DFT results

According to DFT-HSE06, rhombohedral MgCrF₆ (R-3, no. 148) has a calculated E_LUMO − E_HOMO of 3.096 eV and a largest local spin magnetic moment μ_spin of 1.730 μ_B.

At the DFT-r2SCAN level, a Sb substitutional on S (SbS) (site 3 of 4) in rhombohedral Cd₆ZnS₄Se₃ (R3m, no. 160) (substituted fraction x = 1/12) shows a substitutional energy of 2.8 eV.

According to vdW-DF, an As substitutional on Se (AsSe) (site 3 of 3) in triclinic Nb₂W₂S₅Se₃ (P1, no. 1) (substituted fraction x = 1/6) has a mean density of states in a window of roughly ±0.4 eV centred on EF of 0.560 states/eV per atom.

At the MS1 level, cubic Y₆LuGaO (F-43m, no. 216) shows a calculated Eg of 0.0 eV.

At the DFT-r2SCAN level, the rhombohedral Y₄PtZn₂Al(11-20) surface (R-3m, no. 166) (film thickness 5.0 Å) shows a mean density of states in a window of roughly ±0.2 eV centred on EF of 0.987 states/eV per atom.

At the DFT-r2SCAN level, Se substituting for S (site 1 of 8) in TaW2MoS8 (Cm) (1 in 32) (remark: doubtful: it includes the strain energy of another functional's geometry) shows a substitutional energy of 0.4 eV.

At the DFT-r2SCAN level, the (11-20) surface of HfTaB4 (P6/mmm) (9.3 Å film) shows an E_vac − EF of 4.9 eV.

At the PET-OMat-S (machine-learned potential) level, a neutral Sr vacancy (8-fold site) in Sr4HfO6 (R-3c) (44-atom cell, from the pure elements) shows a ΔEf of 7.3 eV.

According to PBEsol+DMFT, monoclinic CoPtSe₄ (P2/m, no. 10) has a calculated Eg of 0.0 eV.

At the revTPSS level, tetragonal ZrNb₅Au₂ (P-4m2, no. 115) (remark: doubtful: it includes the strain energy of another functional's geometry) shows an enthalpy of mixing ΔH_mix from the Pm-3n end members Nb₃Au and Zr₃Au of -2.514 meV per atom.

At the HISS level, a P substitutional on S (PS) in orthorhombic Cs₂CdS₂ (Ibam, no. 72) (substituted fraction x = 1/12) shows a calculated widest DOS gap near the Fermi level EF of 1.992 eV, a calculated E_LUMO − E_HOMO of 1.992 eV, a total spin moment per cell of 1 μ_B and a largest local spin magnetic moment μ_spin of 0.561 μ_B.

According to DFT-PBEsol, the tetragonal CrAg₈(001) surface (I4/mmm, no. 139) (film thickness 6.1 Å) has a spin polarisation in the vicinity of the Fermi level of 11.69 % and a largest local spin magnetic moment μ_spin of 4.080 μ_B.

According to HSE12s, trigonal BaIrPdO₆ (P312, no. 149) has a magnetic moment per atom of 0.3 Bohr magnetons per atom.

At the DFT-PBEsol level, a neutral I-site vacancy (VI) (site 1 of 2) in rhombohedral Sr₂TlInI₆ (R3, no. 146) (30-atom simulation cell, with respect to the elemental phases) shows a ΔEf of 3.3 eV.

At the DFT-r2SCAN level, the C49 zirconium disilicide(100) surface (film thickness 9.2 Å) shows a surface energy γ of 2.0 J/m^2.

At the DFT-PBEsol level, cubic ScCoCuIn (F-43m, no. 216) shows a lattice constant a of 6.229 Å.